Compound	Space group	Case	Functional	d(Al–Al) (most elongated Al–Al bond, tensile strain ε = 15%) [angstrom]
Al3Nb	I4/mmm, tetragonal	D0₂₂ lattice strained normal to the (100) plane, in-plane lattice parameters held fixed	DFT (r2SCAN)	2.921